Calculated properties

Within RS-DDH, SrInAlTe4 in P4/nbm is found to have a calculated energy gap of 1.47 eV.
Within HSE03, Ag₂SnSbTe₄ in P2/m, No. 10 is found to have a D(E) averaged from about 0.4 eV below to about 0.4 eV above EF of 0.246 states/eV per atom.
Within GGA-PBEsol, indium aluminum phosphide (InAl₃P₄) in R3m, No. 160 is found to have a calculated largest gap near EF of 1.065 eV and a calculated highest occupied to lowest unoccupied eigenvalue gap of 1.065 eV.
Within GGA-PBEsol, the (001) surface of YbPdZn intermetallic in Pnma, No. 62 (3.9 Å thick) (remark: doubtful: the k-mesh, or the interpolation on it, may be too coarse) is found to have a work function φ of 3.12 eV.
Within HSE06+D3(BJ), titanium vanadium selenide (Ti₂VSe₆) in C2/m, No. 12 is found to have an E_form of -1.13 eV per atom.
Within r²SCAN, Rh₂PtNi intermetallic in P4/mmm, No. 123 is found to have a lattice constant a of 3.766 Å and a c-axis lattice parameter of 3.808 Å.
Within MS0, Co₄Ni intermetallic in C2/m, No. 12 (remark: doubtful: it includes the strain energy of another functional's geometry) is found to have an E_form of -0.15 eV per atom.
Te substituting for P (site 3 of 7) in Ga6AlP7 in R3m (1 in 21) was studied in HSE, where its calculated largest gap near EF equals 2.092 eV and its calculated highest occupied to lowest unoccupied eigenvalue gap equals 0.000 eV.
Within GGA-PBEsol, the (110) surface of yttrium aluminum nitride (Y₃AlN) in Cmcm, No. 63 (10.2 Å thick) is found to have a calculated energy gap of 0.00 eV.
Co substituting for Ge in post-perovskite MgGeO3 in Cmcm (1 in 6) was studied in r2SCAN+rVV10, where its ΔE_sub equals 2.39 eV.
Within LDA, a (0001) film of Fe2Co2Ge (about 12 Å thick (on the ordered crystal's own axes)) is found to have a D(E) averaged from about 0.2 eV below to about 0.2 eV above EF of 0.735 states/eV per atom, a spin polarization P close to the Fermi level of -25.90 % and a largest on-site spin moment of 2.777 μB.
V6TeSe in Pm-3 was studied in SCAN (remark: doubtful: it includes the strain energy of another functional's geometry), where its energy of mixing ΔE_mix (reference states: V₃Te and V₃Se, both in space group Pm3̄n) equals 23.80 meV per atom.
Within r²SCAN, Bi₂Si₃O₈Br in P1, No. 1 (mid pair) is found to have a d_min(Br–Br) of 3.585 Å.
Within PET-MAD-S 1.6 (machine-learned potential), P substituting for Se in Y2TeSe in P63/mmc (1 in 8) is found to have a ΔE_sub of -0.26 eV.
C substituting for N in Co3N in P6322 (1 in 6) was studied in GGA-PBEsol, where its lattice constant a equals 4.463 Å, its c-axis lattice parameter equals 4.281 Å, its mean distance between the dopant and its 6 nearest neighbours equals 1.859 Å and its change in average atomic volume equals 0.103 %.
Within PET-OMat-S (machine-learned potential), a neutral Fe-on-Ga antisite in FeCo2Ga4 in I4/mmm (28-atom cell, from the pure elements) is found to have an E_form of 0.45 eV.
Within GGA-PBEsol, the (110) surface of calcium tantalum oxide (Ca₂Ta₂O₇) in C2/m, No. 12 (10.9 Å thick) is found to have a CBM depth below vacuum of 2.44 eV.
A Sc atom occupying a Nb lattice site in niobium molybdenum carbide (Nb₂Mo₂C₃) in C2/m, No. 12 (1 in every 8 substituted) was studied in GGA-PBEsol, where its ΔE_sub equals -0.78 eV.
Within r²SCAN, the (101̄0) surface of mercury niobium fluoride (Hg₂NbF₆) in P3̄1m, No. 162 (13.0 Å thick) is found to have a D(E) averaged from about 0.2 eV below to about 0.2 eV above EF of 0.092 states/eV per atom.
Within LDA, the (110) surface of indium tin selenide (In₂SnSe) in I4̄2d, No. 122 (6.7 Å thick) is found to have a CBM depth below vacuum of 4.50 eV.
Within r²SCAN, filled β-manganese Mo₃Co₂N is found to have a D(E) averaged from about 0.4 eV below to about 0.4 eV above EF of 0.819 states/eV per atom, a spin polarization P close to the Fermi level of -46.20 % and a largest on-site spin moment of 1.651 μB.
The (001) surface of CaGeO₃ perovskite in Pnma, No. 62 (7.9 Å thick) was studied in r²SCAN, where its CBM depth below vacuum equals 4.28 eV.
Pd₆Ag₂Cu₃ intermetallic in R3̄m, No. 166 was studied in PET-OMat-S (machine-learned potential), where its Hill shear modulus equals 50.19 GPa, its aggregate Young's modulus Y (VRH) equals 134.5 GPa, its elastic stiffness coefficient c11 equals 221.7 GPa, its elastic stiffness coefficient c12 equals 101.5 GPa, its elastic stiffness coefficient c13 equals 93.98 GPa and its elastic stiffness coefficient c33 equals 237.1 GPa.
Within r²SCAN, a neutral Na-on-Br antisite defect in Na₄BrI₃ in Pm3̄m, No. 221 (32-atom supercell, referenced to the pure elements) is found to have an E_form of 4.98 eV.
A Ti atom occupying a Si lattice site in Cr3Si-type Mo₃Si (1 in every 8 substituted) was studied in PET-OMat-S (machine-learned potential), where its ΔE_sub equals 0.98 eV.
The (101̄0) surface of La₃IrNi₂Sn₃ intermetallic in P6̄2m, No. 189 (12.8 Å thick) was studied in HSE, where its work function φ equals 2.65 eV.
Within HSE, the (112̄0) surface of InGa₄As₃Sb₂ in R3m, No. 160 (4.2 Å thick) is found to have a calculated energy gap of 1.90 eV.
Within r²SCAN, the (100) surface of NaMg2InSe4 in I-42m (9.4 Å film) is found to have a CBM depth below vacuum of 3.89 eV.
A neutral Te-on-S antisite defect in a sheet of Hf₃S₃Se₂Te (36-atom host supercell) was studied in AM05 (remark: doubtful), where its CBM depth below vacuum equals 4.99 eV.
Within PET-OMat-S (machine-learned potential), Pt2NiPd5Ge4Si4 in I4mm is found to have an E_form of -0.43 eV per atom.
Within LDA, a (110) slab of TiAg₂Al intermetallic (approximately 8 Å thick, with Ta on the outermost Ti sites) is found to have a D(E) averaged from about 0.2 eV below to about 0.2 eV above EF of 0.649 states/eV per atom.
LaZn₄ intermetallic in Cmcm, No. 63 was studied in HISS, where its calculated energy gap equals 0.00 eV.